Simulation summary

r2SCAN run on W3Mo4 in Fmm2, at 4 GPa finished: unit cell dimension a = 3.148 Å, unit-cell edge length b = 4.457 Å, c = 31.15 Å, volumetric mass density = 14.21 g/cm^3, mean NN distance = 2.723 Å, shortest Mo–neighbor distance in the first coordination shell = 2.715 Å
PBEsol run on trigonal Cr2TaWN4 (chromium tantalum tungsten nitride) in P3m1, #156 finished: volume = 11.0 Å^3/atom
r²SCAN+D3(BJ) run on trigonal TiWS2Se2 in P-3m1, #164, (0001) plane strained biaxially by +1%, remaining dimensions unchanged finished: mean NN distance = 2.465 Å, shortest Ti–neighbor distance in the first coordination shell = 2.409 Å, distance from Ti to its farthest first-shell neighbor = 2.556 Å
PBEsol run on cubic Ni-Cu-Pb compound Ni2CuPb in Fm-3m, #225 finished: volume = 13.5 Å^3/atom
BEEF-vdW run on tetragonal ordered Si0.5Sn0.5 in I-4, #82, +0.8% equibiaxial strain in (001) finished: average electron effective mass = 0.02 mₑ
vdW-DF2 run on PdNb2S6 in C2/m, -1.2% biaxial strain in the (010) plane finished: volume = 21.4 Å^3/atom
LDA run on α-O, initial space group C2/c finished: volume = 14.7 Å^3/atom
r2SCAN run on monoclinic Na2PbBr4 (sodium lead bromide) in C2/m, #12 finished: theoretical Eg (direct) = 3.426 eV